DFT results

rev-vdW-DF2 gives the reaction BH3* → BH2* + H* on Mo(110) precovered with 2.9 (CH3)3CN per nm² (1.75 nm² cell) (remark: this method missed its lab check on clean surfaces' barriers; the barrier may be too high, as the path starts above the reactants' lowest state; any barrier to entering the layer is left out) an apparent activation energy relative to the gas-phase reactant of -2.46 eV. rev-vdW-DF2 gives the reaction CO2* → CO* + O* on Al-terminated RuAl(100) precovered with 16.7 O per nm² (1.07 nm² cell) (remark: this method missed its lab check on clean surfaces' barriers; the layer has a lower arrangement that the search missed; the surface itself rearranges; the layer rearranges into a lower form than its reference; a reactant or product has no intact minimum) an apparent activation energy relative to the gas-phase reactant of -1.42 eV and an E_TS(covered) − E_TS(clean), both relative to the gas phase of -0.71 eV. rev-vdW-DF2 predicts that the reaction H2* → 2 H* on Si-terminated tetragonal MoSi2(112) precovered with 14.5 O per nm² (1.24 nm² cell) (remark: this method missed its lab check on clean surfaces' barriers; the layer has a lower arrangement that the search missed; the surface itself rearranges; may include a further rebuilding of the surface) has an apparent activation energy relative to the gas-phase reactant of 1.00 eV. optB88-vdW//rev-vdW-DF2 predicts that the surface reaction BH3_ads → BH2_ads + H_ads on Ru(0001) with 5.9 × 10¹⁴ cm⁻² of preadsorbed Cl (1.02 nm² cell) (remark: the same calculation in rev-vdW-DF2 missed its lab check on clean surfaces' barriers; any barrier to entering the layer is left out) has an apparent activation energy relative to the gas-phase reactant of -1.83 eV. r²SCAN+rVV10//rev-vdW-DF2 predicts that the reaction Cu(acac)2* → Cu(acac)* + acac* on Al-terminated θ-CuAl2(001) (acac: acetylacetonate) (remark: the same calculation in rev-vdW-DF2 missed its lab check; the saddle has no imaginary mode on a rigid slab; the surface itself rearranges; it probably has a faster way to split) has an apparent activation energy relative to the gas-phase reactant of -4.18 eV. optB88-vdW//rev-vdW-DF2 gives the dissociation of adsorbed Al(CH2CHCH2)I2 into adsorbed Al(CH2CHCH2)I and I on the Al/Ni-terminated NiAl(110) surface (remark: the same calculation in rev-vdW-DF2 missed its lab check) an apparent activation energy relative to the gas-phase reactant of -2.15 eV. optB88-vdW//rev-vdW-DF2 gives splitting of Ir(CH2CHCH2)(CO)3* into co-products Ir(CH2CHCH2)(CO)2* and CO* on the (111) face of iridium (remark: the same calculation in rev-vdW-DF2 missed its lab check; it probably has a faster way to split) an apparent activation energy relative to the gas-phase reactant of -3.73 eV. RPBE//rev-vdW-DF2 predicts that the reaction Rh(acac)3* → Rh(CH3C(O)CHC(CH2)O)(acac)2* + H* on Rh(111) precovered with 3.8 NH per nm² (1.57 nm² cell, acac: acetylacetonate) (remark: any barrier to entering the layer is left out) has an apparent activation energy relative to the gas-phase reactant of 3.09 eV. RPBE//rev-vdW-DF2 predicts that SiCl3I(ads) → SiCl2I(ads) + Cl(ads) on Si-terminated Mo3Si(110) (remark: DFT didn't follow the whole path) has an apparent activation energy relative to the gas-phase reactant of 0.54 eV. optB88-vdW//rev-vdW-DF2 gives the decomposition SiFI3* → SiI3* + F* over Si-terminated PtSi(011), indexed with b < a < c (remark: the same calculation in rev-vdW-DF2 missed its lab check; the path may rise further; only an estimate, as no saddle converged; further bonds break past the saddle) an apparent activation energy relative to the gas-phase reactant of -0.59 eV. rev-vdW-DF2 gives SiH3OC(CH3)(CHC(CH3)(O))_ads → acac_ads + SiH3_ads on IrSi(011) (Si termination, b < a < c) (acac: acetylacetonate) (remark: this method missed its lab check; the path may rise further; it probably has a faster way to split; only an estimate, as no saddle converged; further bonds break past the saddle) an apparent activation energy relative to the gas-phase reactant of -0.76 eV. rev-vdW-DF2 gives the reaction SiH2Cl2* → SiH2Cl* + Cl* on Si-terminated CoSi2(111) precovered with 6.3 CH2CHCH2 per nm² (1.12 nm² cell) (remark: this method missed its lab check on clean surfaces' barriers; the layer rearranges into a higher form than its reference, and a lower one may exist; the search may have missed a lower arrangement of the layer; only an estimate, as no saddle converged) an apparent activation energy relative to the gas-phase reactant of 6.46 eV. RPBE//rev-vdW-DF2 gives the splitting of an adsorbed C2H6 molecule into 2 CH3 adspecies on Al/Sc-terminated Al3Sc(111) an apparent activation energy relative to the gas-phase reactant of 2.76 eV. RPBE//rev-vdW-DF2 gives the reaction CF2O* → CF2* + O* on Co(0001) an apparent activation energy relative to the gas-phase reactant of 1.07 eV. RPBE//rev-vdW-DF2 predicts that the reaction Ti(C6H6)2* → Ti(cyclo[CCHCHCHCHCH])(C6H6)* + H* on Al-terminated γ-TiAl(110) (remark: may include the slab's own magnetism; the barrier may be too low, as DFT didn't follow the whole path) has an apparent activation energy relative to the gas-phase reactant of 1.00 eV.